Computed values

## 4H-CSi, Au-for-Si substitution (Au(Si)), 4H polytype, charge +1, spin 1, on the hexagonal site of Si, about Cs symmetry, nucleus: C with 3 Si at 1.86 Å and 1 Au at 2.12 Å, 3.47 Å from the atom with the most spin
HSE06 results
remark: the ground state is unsure
principal ¹³C hyperfine coupling constant of smallest magnitude: -1.20 MHz
intermediate-magnitude principal value of the ¹³C hyperfine tensor: 2.76 MHz
largest-magnitude principal value of the ¹³C hyperfine tensor: 53.1 MHz
part of the ¹³C hyperfine constant a_iso due to core-electron spin polarization: -21.9 MHz

## HfO4Zr (#7), W–H defect pair (W(Hf)–H(i)), polar orthorhombic phase, Hf and Zr in alternate (001) planes, charge -2, spin 1/2, about C1 symmetry, nucleus: Hf with 7 O at 2.03 to 2.31 Å, 3.83 Å from the atom with the most spin
HSE06 results
remark: hardly checked against measurements for such a metal; the isotropic part lacks core polarization
smallest-magnitude principal value of the ¹⁷⁷Hf hyperfine tensor: 2.61 MHz
intermediate-magnitude principal value of the ¹⁷⁷Hf hyperfine tensor: 2.63 MHz
principal component of A(¹⁷⁷Hf) with the largest absolute value: 3.01 MHz

## α-Al2O3 (#167), Hf–La defect pair (Hf(Al)–La(Al)), charge +2, spin 1/2, about C1 symmetry, nucleus: O with 4 Al at 1.88 to 2.23 Å and 1 O at 2.08 Å, with the most spin
HSE06 results
¹⁷O HFC principal value Aii (lowest in magnitude): 26.9 MHz
¹⁷O HFC principal value Aii (second largest in magnitude): 27.1 MHz
¹⁷O A-tensor eigenvalue of largest magnitude: -232 MHz
core-polarization contribution to the ¹⁷O isotropic hyperfine coupling constant: 72.8 MHz

## a-In-Ga-O (cation ratio In:Ga = 3:1), O atom (bonded to 2 In and 1 Ga at 1.90 to 2.07 Å), defect-free, quenched sample 8
r2SCAN with semicore states results
remark: such values missed their lab check; a learned potential made the glass
¹⁷O quadrupole coupling constant (C_Q): 4.40 MHz